{"formula": "Mo2CSi", "sg": "#166", "xc": "r²SCAN", "density of states within about 0.2 eV of the Fermi energy [states/eV per atom]": 0.707, "avg. Fermi velocity vF [10⁵ m/s]": 4.163}
{"formula": "NbVP2", "sg": "Imm2", "xc": "PBE", "remark": "doubtful", "density of states within about 0.2 eV of the Fermi energy [states/eV per atom]": 0.237}
{"formula": "AlRuMnTa", "sg": "#216", "case": "under biaxial strain of -1% in the (001) plane", "xc": "r²SCAN", "density of states within about 0.2 eV of the Fermi energy [states/eV per atom]": 0.717, "avg. Fermi velocity vF [10⁵ m/s]": 2.286, "spin polarisation in the vicinity of the Fermi level [%]": -95.77, "largest local spin magnetic moment μ_spin [μB]": 1.112}
{"formula": "Ni2Pd2SiGe3", "sg": "#6", "case": "under biaxial strain of +1% in the (001) plane", "xc": "PBEsol", "density of states within about 0.2 eV of the Fermi energy [states/eV per atom]": 0.316, "total energy per atom referenced to zero strain [meV per atom]": 1.568, "average in-plane stress (tensile positive) [GPa]": 1.863}
{"formula": "VHfS4", "case": "free-standing 2D crystal", "xc": "PBEsol", "density of states within about 0.2 eV of the Fermi energy [states/eV per atom]": 0.466, "spin polarisation in the vicinity of the Fermi level [%]": 77.30, "largest local spin magnetic moment μ_spin [μB]": 0.976}
{"formula": "NbRuSr2O6", "sg": "#123", "case": "at 1.5 GPa", "xc": "PBEsol", "density of states within about 0.2 eV of the Fermi energy [states/eV per atom]": 0.305, "spin polarisation in the vicinity of the Fermi level [%]": 3.72, "largest local spin magnetic moment μ_spin [μB]": 0.071}
{"formula": "Fe2RuBiO6", "sg": "#146", "xc": "PW91", "remark": "not the ground state; doubtful: the run may have ended in a false, metastable or unconverged electronic or spin state", "density of states within about 0.2 eV of the Fermi energy [states/eV per atom]": 0.844, "spin polarisation in the vicinity of the Fermi level [%]": -27.73, "largest local spin magnetic moment μ_spin [μB]": 3.264}
{"formula": "zirconium monosilicide", "sg": "#65", "case": "at the lattice parameters of TiSi", "xc": "WC", "density of states within about 0.2 eV of the Fermi energy [states/eV per atom]": 0.340}
{"formula": "NbLiNaO2", "sg": "#156", "case": "at 2.5 GPa", "xc": "PBE", "density of states within about 0.2 eV of the Fermi energy [states/eV per atom]": 0.346}
{"formula": "PtSSe", "sg": "C2/m", "case": "+4.5% biaxial strain in the (010) plane, other dimensions held", "xc": "LDA", "remark": "doubtful: the result may owe much to the strain of another method's geometry", "density of states within about 0.2 eV of the Fermi energy [states/eV per atom]": 0.145}
{"formula": "4H-Ag", "sg": "P63/mmc", "xc": "vdW-DF-cx", "density of states within about 0.2 eV of the Fermi energy [states/eV per atom]": 0.268, "avg. Fermi velocity vF [10⁵ m/s]": 13.89}
{"formula": "IrAg", "sg": "Cmmm", "xc": "LDA", "density of states within about 0.2 eV of the Fermi energy [states/eV per atom]": 1.046, "avg. Fermi velocity vF [10⁵ m/s]": 3.893}
{"formula": "Pt", "sg": "Fm-3m", "xc": "PBE", "density of states within about 0.2 eV of the Fermi energy [states/eV per atom]": 1.901, "avg. Fermi velocity vF [10⁵ m/s]": 4.082}
{"formula": "Mg2Ag3In3", "sg": "P-6m2", "case": "-2.4% biaxial strain in the (0001) plane", "xc": "LDA", "density of states within about 0.2 eV of the Fermi energy [states/eV per atom]": 0.267, "total energy per atom referenced to zero strain [meV per atom]": 6.516, "average in-plane stress (tensile positive) [GPa]": -2.481}
{"formula": "L12 AlZr3", "xc": "r²SCAN", "density of states within about 0.2 eV of the Fermi energy [states/eV per atom]": 0.713, "avg. Fermi velocity vF [10⁵ m/s]": 3.272}
{"formula": "Bi2Ru2Ba", "sg": "#139", "xc": "r²SCAN", "density of states within about 0.2 eV of the Fermi energy [states/eV per atom]": 0.361}
{"formula": "PtNbS4", "sg": "#10", "case": "at 1 GPa", "xc": "GFN1-xTB (tight binding)", "density of states within about 0.2 eV of the Fermi energy [states/eV per atom]": 0.879}
{"formula": "SbNbSe2Te2", "sg": "P-6m2", "xc": "PW91", "density of states within about 0.2 eV of the Fermi energy [states/eV per atom]": 0.691}
{"formula": "MnNbN", "sg": "#109", "case": "under biaxial strain of +1% in the (001) plane", "xc": "PBEsol", "density of states within about 0.2 eV of the Fermi energy [states/eV per atom]": 0.580, "largest local spin magnetic moment μ_spin [μB]": 1.993, "total energy per atom referenced to zero strain [meV per atom]": 2.960, "average in-plane stress (tensile positive) [GPa]": 4.159}
{"formula": "Ni2Co2Zr3Sr3", "sg": "#8", "case": "under biaxial strain of +1% in the (100) plane", "xc": "PBEsol", "density of states within about 0.2 eV of the Fermi energy [states/eV per atom]": 0.982, "total energy per atom referenced to zero strain [meV per atom]": 0.977, "average in-plane stress (tensile positive) [GPa]": 0.809}
{"formula": "NiFeBr4", "case": "free-standing 2D crystal", "xc": "PBEsol", "density of states within about 0.2 eV of the Fermi energy [states/eV per atom]": 0.740, "spin polarisation in the vicinity of the Fermi level [%]": -99.90, "largest local spin magnetic moment μ_spin [μB]": 3.493}
{"formula": "ZrNbO4", "sg": "R-3m", "case": "-2.25% uniaxial strain along [11-20]", "xc": "LDA", "density of states within about 0.2 eV of the Fermi energy [states/eV per atom]": 0.901}
{"formula": "VWS4", "sg": "#187", "xc": "PBE+D3(BJ)", "density of states within about 0.2 eV of the Fermi energy [states/eV per atom]": 0.295, "spin polarisation in the vicinity of the Fermi level [%]": -38.75, "largest local spin magnetic moment μ_spin [μB]": 0.684}
{"formula": "SnMoS3Te", "sg": "P3m1", "xc": "PBEsol", "density of states within about 0.2 eV of the Fermi energy [states/eV per atom]": 0.412}
{"formula": "HgCdSbCl", "sg": "#156", "case": "at 0.5 GPa", "xc": "PBE", "density of states within about 0.2 eV of the Fermi energy [states/eV per atom]": 0.223}
{"formula": "NiCo3Fe4", "sg": "#25", "case": "under biaxial strain of +1% in the (010) plane", "xc": "PBEsol", "density of states within about 0.2 eV of the Fermi energy [states/eV per atom]": 1.074, "spin polarisation in the vicinity of the Fermi level [%]": -54.37, "largest local spin magnetic moment μ_spin [μB]": 2.540, "average in-plane stress (tensile positive) [GPa]": 4.108}
{"formula": "In2PN", "sg": "R3m", "case": "at 1 GPa", "xc": "PBE", "density of states within about 0.2 eV of the Fermi energy [states/eV per atom]": 0.122}
{"formula": "ZrN", "sg": "P63/mmc", "case": "+1.6% biaxial strain in the (0001) plane, other dimensions held", "xc": "r²SCAN", "density of states within about 0.2 eV of the Fermi energy [states/eV per atom]": 0.263, "total energy per atom referenced to zero strain [meV per atom]": 11.79, "average in-plane stress (tensile positive) [GPa]": 9.786}
{"formula": "SbNbBi2I2", "sg": "#187", "xc": "LDA", "density of states within about 0.2 eV of the Fermi energy [states/eV per atom]": 0.726}
{"formula": "V2WNb2C5", "sg": "R-3m", "case": "-1% biaxial strain in the (0001) plane", "xc": "PBE", "density of states within about 0.2 eV of the Fermi energy [states/eV per atom]": 0.499}
{"formula": "VNb3CN3", "sg": "#25", "xc": "PBE", "density of states within about 0.2 eV of the Fermi energy [states/eV per atom]": 0.557}
{"formula": "VTaCN", "sg": "#160", "xc": "SCAN", "density of states within about 0.2 eV of the Fermi energy [states/eV per atom]": 0.411, "avg. Fermi velocity vF [10⁵ m/s]": 4.815}